First-principles data

[RPBE//rev-vdW-DF2] *CH3NH2 → *CH3NH + *H over Mo(111) (remark: not checked against measurements): energy change of the surface reaction, each species adsorbed on its own = -0.45 eV
[optB88-vdW//r2SCAN+rVV10] amorphous SiO2 with 4.1 OH per nm², reaction O-[C6H15Si]* + MoCl5 → O-MoCl4* + [C6H15Si]Cl at a full inhibitor layer of butyl(dimethylamino)dimethylsilane (bound by SiMe2(nBu)(NMe2) + H* → SiC6H15* + C2H7N; 2.1 per nm²), 1.45 nm² cell (remark: not checked against measurements; one patch of a glass that a learned potential made; the slab has a lower form): final-state energy with products adsorbed, relative to reactants at infinite separation = 0.53 eV
[r2SCAN+rVV10//rev-vdW-DF2] W(110)-mediated dissociation WO((CH3)3CN)_ad → W((CH3)3CN)_ad + O_ad (remark: this method puts whole depositions too far uphill; a bond is so stretched that an adsorbate may be little more than its pieces; a ligand is bound by another atom than usual): energy change of the surface reaction, each species adsorbed on its own = -0.53 eV
[optB88-vdW//rev-vdW-DF2] bond scission in CNH2* to give NH2* and a carbon adatom on the Si-terminated IrSi(011) facet (axes ordered b < a < c) (remark: not checked against measurements): energy change of the surface reaction, each species adsorbed on its own = 0.60 eV